Simulation summary

According to r2SCAN shifted to the HSE06 gap + SOC, Cs2SrCaBi2 (P-4m2) has a refractive index at 589 nm (across c) of 3.37 and a refractive index at 589 nm (along c) of 3.33.
According to r2SCAN+rVV10 shifted to the HSE06 gap, C12H7Br3O (P-1, triclinic) has a refractive index at 589 nm (at 47° from b) of 1.73, a refractive index at 589 nm (at 37° from c) of 1.87 and a refractive index at 589 nm (at 49° from a) of 2.02.
According to r2SCAN shifted to the HSE06 gap + SOC, AgAu3S2 (R-3m, rhombohedral) has a refractive index at 589 nm (across c) of 3.47 and a refractive index at 589 nm (along c) of 3.00.
According to r2SCAN+rVV10 shifted to the HSE06 gap, Ba3GdTiS6 (R-3c) has a refractive index at 589 nm (across c) of 2.52 and a refractive index at 589 nm (along c) of 3.01.
According to r2SCAN+rVV10 shifted to the HSE06 gap, AgCdCl4 (P21/c, monoclinic) has a refractive index at 589 nm (along b) of 1.48, a refractive index at 589 nm (at 55° from c) of 1.82 and a refractive index at 589 nm (at 27° from a) of 2.55.
According to r2SCAN shifted to the HSE06 gap + SOC, Li2TlBiBr6 (R-3, rhombohedral) has a refractive index at 589 nm (across c) of 2.28 and a refractive index at 589 nm (along c) of 2.30.
At the r2SCAN+rVV10 shifted to the HSE06 gap level, C28H28CdCl2N8 (P-1, triclinic) shows a refractive index at 589 nm (at 27° from b) of 1.71, a refractive index at 589 nm (at 32° from a) of 1.80 and a refractive index at 589 nm (at 5° from c) of 1.82.
According to r2SCAN shifted to the HSE06 gap, Pb2Pd(SeO3)2Cl2 (P21/c, monoclinic) has a refractive index at 589 nm (nearly perpendicular to the bc plane) of 2.09, a refractive index at 589 nm (along b) of 2.14 and a refractive index at 589 nm (at 3° from c) of 2.16.
According to r2SCAN shifted to the HSE06 gap, AgAlO2 (I-42d, tetragonal) has a refractive index at 589 nm (across c) of 1.95 and a refractive index at 589 nm (along c) of 1.93.
According to r2SCAN shifted to the HSE06 gap, LiLuCu2F8 (I422, tetragonal) has a refractive index at 589 nm (across c) of 1.51 and a refractive index at 589 nm (along c) of 1.55.
At the r2SCAN shifted to the HSE06 gap level, Pb3IrO7 (Cmcm) shows a refractive index at 589 nm (along a) of 2.35, a refractive index at 589 nm (along b) of 2.92 and a refractive index at 589 nm (along c) of 2.61.
At the r2SCAN+rVV10 shifted to the HSE06 gap level, CsCaBi (P4/nmm, tetragonal) shows a refractive index at 589 nm (across c) of 3.27 and a refractive index at 589 nm (along c) of 3.39.
At the r2SCAN shifted to the HSE06 gap level, CdZr2TeO8 (Cmmm, orthorhombic) shows a refractive index at 589 nm (along a) of 2.02, a refractive index at 589 nm (along b) of 1.99 and a refractive index at 589 nm (along c) of 2.10.
At the r2SCAN+rVV10 shifted to the HSE06 gap level, C14H10Br2HgN4S2 (C2/c) shows a refractive index at 589 nm (along a) of 1.84, a refractive index at 589 nm (along b) of 1.99 and a refractive index at 589 nm (perpendicular to the ab plane) of 2.01.
According to r2SCAN shifted to the HSE06 gap, MgTa2(P2O7)3 (P21/c, monoclinic) has a refractive index at 589 nm (along a) of 1.69, a refractive index at 589 nm (along b) of 1.70 and a refractive index at 589 nm (perpendicular to the ab plane) of 1.73.
According to r2SCAN+rVV10 shifted to the HSE06 gap, C8H11FeO5 (P21/m, monoclinic) has a refractive index at 589 nm (at 51° from a) of 1.64, a refractive index at 589 nm (at 34° from c) of 1.65 and a refractive index at 589 nm (along b) of 1.79.